{"formula": "Cu6Ni3W4S20", "sg": "C2", "xc": "r2SCAN+rVV10", "remark": "the magnetic order is undecided", "magnetic moment [Bohr magnetons per atom]": 0.1}
{"formula": "InB", "sg": "Immm", "xc": "r²SCAN", "magnetic moment [Bohr magnetons per atom]": 0.0}
{"formula": "FeP3N6", "sg": "Ibam", "xc": "r2SCAN+rVV10", "maximum local magnetic moment [μB]": 2.61, "μ_0M_s [T]": 0.00, "energy advantage of parallel spin alignment over the best alternative arrangement [meV per magnetic atom]": -6}
{"formula": "orthorhombic MoMnSi", "sg": "Pnma, #62", "xc": "r²SCAN", "density [g/cm^3]": 7.31, "formation energy with respect to competing phases [meV/atom]": 3, "cohesive energy (E_coh) [eV atom⁻¹]": 4.87, "DOS at EF [per eV per atom]": 0.36}
{"formula": "trigonal Ni3HfO5", "sg": "P3, #143", "xc": "r2SCAN+U", "maximum local magnetic moment [μB]": 1.68, "μ_0M_s [T]": 0.00, "energy advantage of parallel spin alignment over the best alternative arrangement [meV per magnetic atom]": -62}
{"formula": "CsNiCoF6", "sg": "Imma", "xc": "r2SCAN+U", "average volume per atom [Å³/atom]": 15}
{"formula": "monoclinic Y2CoVN4", "sg": "C2/m, #12", "xc": "HSE", "calculated minimum direct band gap [eV]": 0.90, "density [g/cm^3]": 6.09}
{"formula": "TiTaN3", "sg": "P63/mmc", "xc": "r²SCAN", "average volume per atom [Å³/atom]": 14}